formula & case & functional & remark & hole barrier height from the Fermi level to the oxide VBM [eV] \\
\hline
a stack of amorphous HfO2 between TaN(001) electrodes & interface 2 & DFT (PBEsol) & one small model of the interface; the same calculation in HSE06 failed its lab check on electron barriers & 3.28 \\